According to optB88-vdW, TaNbMo<sub>2</sub>As<sub>8</sub> (P1, No. 1) (remark: doubtful: it includes the strain energy of another functional's geometry) has an energy of mixing from NbMoAs4 and TaMoAs4 in the Cm structure of -0.131 meV/atom.